DFT results

An Al atom (in AlCl2; bonded to 2 Cl, and to 2 N and Ga of the surface) of reacted AlCl3 (split into AlCl2 (on Ga and N) and Cl (on Ga)) on bare GaN(10-10) (coverage 1.01 per nm²) was studied in PBEsol ΔSCF on r2SCAN+rVV10 geometries (remark: its lab check passed, but had no case like this; its calibration, in a metal, may not carry over; other products may be lower), where its Al 2p3/2 core ionization energy (relative to the vacuum level of the surface with no adsorbate, calibrated using one experimental peak) equals 79.57 eV.